formula, case, theory, remark, result
NH-terminated TiN(111) (1 ML of NH on the sites of the next N layer), "C atom (in C4H12NSi; bonded to 2 H, N and C; one of 2 alike) of the adsorbed product of the step N-H* + SiH2(NEt2)2 → N-SiH2(NEt2)* + HNEt2, coverage 1.08 per nm²", r2SCAN on r2SCAN+rVV10 geometries, an idealized termination; the product may have lower forms, initial-state Bader charge of C (no core hole) 0.39 e
ruthenium (0001) bearing a complete H adlayer in the fcc positions, "C atom (in C16H41HfN4, which has no bond to the surface; bonded to 3 H and C; one of 8 alike) of reacted Hf(NEt2)4 (turned into C16H41HfN4 (with H from the slab, with no bond to the surface)), coverage 0.63 per nm²", r2SCAN on r2SCAN+rVV10 geometries, other products may be lower, initial-state Bader charge of C (no core hole) 0.01 e; full span of initial-state C 1s XPS shifts within the set of like atoms (highest − lowest) 0.69 eV
amorphous Ta₂O₅ surface at a coverage of 4.7 OH per nm², "C atom (in C4H12HfN2; bonded to 3 H and N; one of 4 alike) of the adsorbed product of the step O-H* + O-Hf(NMe2)3* → (O)2Hf(NMe2)2* + HNMe2 (earlier: Hf(NMe2)4 binds at O-H and loses NMe2 as HNMe2), coverage 0.79 per nm²", r2SCAN on r2SCAN+rVV10 geometries, "one small patch, and a learned potential made the glass; the surface is metastable, as it has a lower form; the product may have lower forms", "initial-state Bader charge of C (no core hole) 0.37 e; Bader atomic charge q(C) in the core-hole final state, hole charge counted -0.74 e; extra electrons in the adsorbate's Bader volumes with the core hole relative to the ground state (overestimate of charge transfer) 0.13; full span of initial-state C 1s XPS shifts within the set of like atoms (highest − lowest) 0.44 eV"
β-Si₃N₄(10-10) surface with 4.5 NH₂ and 4.5 NH groups per nm², "C atom (bonded to 3 H and In; C-In 2.21 Å; one of 2 alike) of intact adsorbed InMe3, coverage 0.76 per nm²", r2SCAN on r2SCAN+rVV10 geometries, -, "initial-state Bader charge of C (no core hole) -0.35 e; Bader atomic charge q(C) in the core-hole final state, hole charge counted -1.18 e; extra electrons in the adsorbate's Bader volumes with the core hole relative to the ground state (overestimate of charge transfer) 0.10"
"hydroxylated monoclinic HfO2(001), with 7.6 bridging OH per nm²", "C atom (bonded to O and 2 C; one of 2 alike) of intact adsorbed acetylacetone (enol), coverage 0.95 per nm²", r2SCAN on r2SCAN+rVV10 geometries, "at best metastable, as a reacted form is lower; less sure, as electrons probably drifted into a level that the hole pulls down", "Bader atomic charge q(C) in the core-hole final state, hole charge counted -0.31 e; extra electrons in the adsorbate's Bader volumes with the core hole relative to the ground state (overestimate of charge transfer) 0.17"
structurally distorted (100)-oriented cubic TaN with a bare surface, "C atom (bonded to O and W; one of 4 alike) of intact adsorbed W(CO)6, coverage 0.65 per nm²", r2SCAN on r2SCAN+rVV10 geometries, "the thin slab distorts; the surface is metastable, as it has a lower form; a lower magnetic state wasn't used", "initial-state Bader charge of C (no core hole) 0.86 e; Bader atomic charge q(C) in the core-hole final state, hole charge counted 0.21 e; extra electrons in the adsorbate's Bader volumes with the core hole relative to the ground state (overestimate of charge transfer) 0.96; full span of initial-state C 1s XPS shifts within the set of like atoms (highest − lowest) 0.13 eV"
bare alpha-Al₂O₃ (0001), "C atom (bonded to 3 H and O; one of 4 alike) of intact adsorbed Ti(OMe)4, coverage 0.73 per nm²", r2SCAN on r2SCAN+rVV10 geometries, -, "initial-state Bader charge of C (no core hole) 0.47 e; Bader atomic charge q(C) in the core-hole final state, hole charge counted -0.58 e; extra electrons in the adsorbate's Bader volumes with the core hole relative to the ground state (overestimate of charge transfer) 0.16; full span of initial-state C 1s XPS shifts within the set of like atoms (highest − lowest) 0.16 eV"
clean Mo(110), "C atom (bonded to 2 H, N and C; one of 2 alike) of intact adsorbed HNEt2, coverage 0.89 per nm²", r2SCAN on r2SCAN+rVV10 geometries, -, "initial-state Bader charge of C (no core hole) 0.34 e; Bader atomic charge q(C) in the core-hole final state, hole charge counted -0.78 e; extra electrons in the adsorbate's Bader volumes with the core hole relative to the ground state (overestimate of charge transfer) 0.40"